HSE06 run on (100) CaNiSb2 surface in P4/nmm, No. 129, d_slab = 6.5 Å finished: E_vac − EF = 3.78 eV
LDA run on (100) SrInP surface in Pnma, No. 62, d_slab = 14.8 Å finished: E_vac − EF = 3.96 eV
r2SCAN+rVV10 run on (100) Nb2CoSi2 surface in C2/m, No. 12, d_slab = 8.4 Å finished: E_vac − EF = 4.11 eV
r2SCAN+SOC run on (001) Pt2Cu surface in Cmcm, No. 63, d_slab = 9.7 Å finished: E_vac − EF = 5.36 eV
PBEsol run on MgSc3In2 in P4/mmm, (110) surface, 7.5 Å film finished: E_vac − EF = 3.99 eV
r2SCAN+rVV10 run on (11-20) Co4NiCu2 surface in R3m, No. 160, d_slab = 4.9 Å finished: E_vac − EF = 4.53 eV
PBEsol run on (11-20) WMo2Ru3 surface in P-6m2, No. 187, d_slab = 8.2 Å finished: E_vac − EF = 4.27 eV
PBEsol run on cesium hexachlororuthenate(IV) (Cs2RuCl6) in Fm-3m, No. 225, (110) slab, d_slab = 3.6 Å finished: E_vac − EF = 5.43 eV
r2SCAN run on (001) TiPdAu2 surface in Pmmn, No. 59, d_slab = 9.9 Å finished: E_vac − EF = 4.74 eV
v2-sregTM run on (001) CrB-type yttrium monosilicide surface, d_slab = 11.4 Å finished: E_vac − EF = 3.22 eV
PBEsol run on Co2Pd2Ni5, (100)-oriented film, thickness t ≈ 10 Å (ordered-cell indices), Mn substitution at the outermost Co sites finished: E_vac − EF = 4.13 eV
N12 run on LaRhSb2, (100)-oriented film, thickness t ≈ 13 Å (ordered-cell indices), Lu substitution at the outermost La sites finished: E_vac − EF = 3.80 eV